{"formula": "Mg3Ag4In", "sg": "R-3m", "xc": "r²SCAN+rVV10", "theoretical density [g/cc]": 7.10, "energy relative to competing phases [meV atom⁻¹]": 0, "E_coh per atom [eV per atom]": 2.78, "DOS at the Fermi level [per eV per atom]": 0.24}